DFT results

With PBEsol, we obtain for Ga3Al3As4P2 (P1) a hole mass (harmonic mean over directions) of 0.202 m_e, a shear modulus (Hill average) of 43.67 GPa, a Young's modulus (Hill average) of 109.9 GPa, a highest zone-centre vibration of the computed cell of 423.6 cm⁻¹, an energy of mixing from GaAlAs2 and GaAlP2 in the Cm structure of 0.849 meV/atom and a Poisson's ratio (Hill average) of 0.258.
Calculations on AlB3N4 (P-43m) with PBE yield a formation energy of -0.96 eV/atom.
Calculations on the (100) surface of TiCoNiSi6 (I4mm) (7.2 Å film) with LDA yield a density of states within about 0.2 eV of the Fermi level of 0.425 states/eV per atom.
With PBE, we obtain for NaLi3C2O6 (C2/m) (remark: doubtful: the cell and its end members may not have kept one structure) an energy of mixing from Na2CO3 and Li2CO3 in the C2/m structure of 27.91 meV/atom.
With PW91, we obtain for a LiGaS2(10-10) slab (P-3m1) (slab thickness = 12.2 Å) an electron affinity of 4.86 eV.
Calculations on HfNb2TiC4 (C2/m) with SevenNet-l3i5 (machine-learned potential) (remark: without LO-TO splitting) yield a highest zone-center phonon of 709 cm-1.
Calculations on the (11-20) surface of HfSn (R-3m) (8.0 Å film) with PBEsol yield a surface energy of 1.25 J/m2.
Calculations on a rock-salt YBi(001) slab (slab thickness = 12.5 Å) with PBEsol yield a work function of 4.09 eV.
With PBE, we obtain for the (10-10) surface of WCu5 (P6322) (11.6 Å film) (remark: doubtful: it includes the strain energy of another functional's geometry) a surface energy of 2.02 J/m2.
Calculations on Al3AsSb2 (Imm2) with LDA yield a bulk modulus of 62 GPa.
With PET-OMAD-S (machine-learned potential), we obtain for Ag2InSn (P4/mmm) an elastic constant C11 of 75.37 GPa, an elastic constant C12 of 67.42 GPa, an elastic constant C13 of 62.88 GPa, an elastic constant C33 of 97.50 GPa and an elastic constant C44 of -0.96 GPa.
Calculations on a neutral vacant tellurium site (Va_{Te}) (next to 2 Bi) in BiSb3Te6 (Cm) (30-atom supercell) with r2SCAN+D3(BJ) (remark: doubtful: the average over energy may be far from the value at the Fermi level itself, and can even change the other way) yield a density of states within about 0.4 eV of the Fermi level of 0.134 states/eV per atom.
With PET-OMat-S (machine-learned potential), we obtain for Ga substituting for Si (site 4 of 8) in WMoSi4 (P2) (1 in 24) a substitution energy of 0.27 eV.
Calculations on neutral selenium on the hafnium site (Se_{Hf}) in a sheet of Hf3TiSe8 (36-atom supercell) with HSE06 yield a calculated widest gap near the Fermi level of 1.126 eV and a calculated gap between filled and empty levels of 1.126 eV.
Calculations on a PtCu5(10-10) slab (P-3m1) (slab thickness = 9.1 Å) with PBEsol yield a density of states within about 0.2 eV of the Fermi level of 0.387 states/eV per atom.
Calculations on a free-standing 2D crystal of MoW3S8 (R3m) (1L) with r2SCAN+D3(BJ) yield an electron effective mass of 0.35 m_e.
Calculations on Pb substituting for P (site 3 of 3) in TaNb3P4 (C2) (1 in 16) with PBE (remark: doubtful: it includes the strain energy of another functional's geometry) yield a substitution energy of 4.94 eV.
With PBEsol, we obtain for NaPF6 (Fm-3m) a calculated smallest direct gap of 7.232 eV.
Calculations on a free-standing 2D crystal of InGaSSe (R3m) (2 ML) with HSE06@PBE yield a calculated smallest direct gap of 2.023 eV.
With PBEsol, we obtain for SnGe2SiO8 (C2) (remark: doubtful: it includes the strain energy of another functional's geometry) an energy of mixing from Ge3SiO8 and Sn3SiO8 in the C2 structure of -1.913 meV/atom.
Calculations on an InGaZnO4(11-20) slab (R3m) (slab thickness = 6.7 Å) with PBE yield an ionization potential of 6.33 eV.
With LDA, we obtain for fluorite-type PtSn2 (Fm-3m) a formation energy of -0.50 eV/atom.
Calculations on the (110) surface of ZrPtGe (F-43m) (8.7 Å film) with HSE06 yield an electron affinity of 3.80 eV.
Calculations on BaHgPb (C2/m) with PBEsol yield a volume of 31.9 Å³/atom.